Simulation summary

| formula | symmetry | theory | remark | result |
|---|---|---|---|---|
| Ba2CrNbS6 | Fm-3m | r²SCAN | not the ground state | density ρ 4.523 g cm⁻³; ⟨d_NN⟩ 2.599 Å; lattice parameter a 9.650 Å; mean bond length at the S site for 2-fold coordination 2.412 Å |
| Co3CuAl4 | P4/mmm | PBEsol | without LO-TO splitting | highest phonon wavenumber at q = 0 (without LO–TO splitting) 405 cm-1 |
| CsN3 | P4/mmm | HSE06@PBE | - | computed lowest direct band-gap energy E_dir 5.055 eV |
| Cs5CuO2Te | P4/mmm | MACE-MPA-0 (machine-learned potential) | - | lowest ω_opt(Γ) (< 0 if imaginary) 24.91 cm-1 |